{"compound": "Si(111):H with one H per top Si", "system": "etch step (*Si)SiF3 + HCl(g) → *SiH + SiClF3(g) (HCl breaking the last Si-Si back bond; once the site has reacted with 2 HF), 1.15 nm² cell", "method": "RPBE//r2SCAN+rVV10", "remark": "not checked against measurements; other bonds change too; the product probably lies well above its usual form", "ΔE (separated reactants → separated products) [eV]": -0.83}
{"compound": "Pt(MeCp)Me3 adsorbed on bare Si0.5Ge0.5(100), with buckled dimers (p(2×2))", "system": "coverage 0.82 per nm², intact", "method": "r2SCAN+rVV10", "remark": "partly dissociated, with a bond stretched by over 18%; one random arrangement of the alloy; at best metastable, as a reacted form is lower in r2SCAN+rVV10", "shortest Pt(adsorbate)-Ge(surface) bond length [Å]": 2.49, "shortest C(adsorbate)-Si(surface) bond length [Å]": 1.95, "largest adsorption-induced change in Pt-C bond length [Å]": 1.360, "largest adsorption-induced change in C-C bond length [Å]": 0.074, "largest adsorption-induced change in C-H bond length [Å]": 0.022}
{"compound": "Cl_Co substitutional defect at the coincidence-site interface of B20-type CoSi(001) and N-terminated TiN(111)", "system": "substituting for Co 1.0 Å from the interface plane, one solute atom per 1.15 nm², matched at 6:15 surface cells, rotated by 0°, TiN strained by 1.5% and -2.4%", "method": "DFT (r2SCAN)", "remark": "not checked against measurements; an idealized interface, with no sites tried inside the TiN; may not be fully relaxed; the host has moments that may be an artifact; the interface was relaxed in a higher electronic state; the solute relaxes over 1 Å off that site", "ΔE_seg from a substitutional site in bulk CoSi (negative = attractive) [eV]": -4.50}
{"compound": "gaseous GaMe2Br", "system": "name: bromodimethylgallium", "method": "ωB97M-V without VV10//ωB97X-D3(BJ)", "remark": "not checked against measurements", "isotropic static electronic polarizability [Å^3]": 11.4}
{"compound": "TaSi2", "space_group": "P6222", "system": "Co on Ta's site, rich limits set by the pure elements or spontaneous vacancies, ignoring other compounds", "method": "RPBE on r2SCAN geometries", "remark": "not checked against measurements", "dissolution energy of Co from bulk Co (Ta-rich) [eV]": 1.87, "dissolution energy of Co from bulk Co (Si-rich) [eV]": 0.54}
{"compound": "BaIn", "space_group": "Cmcm, orthorhombic", "system": "r2SCAN structure, axes c < a < b", "method": "LAK + Boltzmann transport with a constant mean free path", "remark": "the same calculation in r2SCAN missed its lab check; the mean Hall coefficient's sign depends on the scattering that is assumed", "low-field ordinary Hall constant at 295 K for a field applied along the a direction (positive if hole-like) [×10⁻¹⁰ m³/C]": 5.65, "ordinary R_H at 295 K (H ∥ b, low-field limit, negative if electron-like) [×10⁻¹⁰ m³/C]": 1.94, "ordinary Hall resistivity per unit field ρ_H/B at 295 K for weak B along c (negative for electron-like conduction) [×10⁻¹⁰ m³/C]": -6.44, "ordinary ⟨R_H⟩ (295 K, B → 0, orientation average) [×10⁻¹⁰ m³/C]": 0.385}
{"compound": "pristine C54 TiSi₂(001)", "system": "C atom (bonded to H and 2 C; one of 2 alike) of intact adsorbed MgCp2, coverage 0.64 per nm²", "method": "RPBE ΔSCF on r2SCAN+rVV10 geometries", "remark": "its lab check passed, but had no case like this; the thin slab distorts; the surface is metastable, as it has a lower form; partly dissociated, with a bond stretched by over 18%", "C 1s XPS peak position on a Fermi-referenced binding-energy scale calibrated with one measured line [eV]": 284.23}
{"compound": "polar orthorhombic (Pca21) ZrO2 with Sc on 3.12% of the cation sites and Nb on 3.12% of the cation sites", "system": "stress-free, one quasi-random Zr30ScNbO64 cell", "method": "DFT-PBEsol", "remark": "not checked against measurements", "mean optical dielectric constant": 5.57}